Simulation summary

crystal; symmetry; case; method; remark; density of states at the Fermi level [states/(eV atom)]
hexagonal cobalt; P63/mmc; freestanding 1.19-nm-thick (0001)-oriented thin film, 6 ML thick; DFT (PBEsol); a lower magnetic state may have been missed; 0.903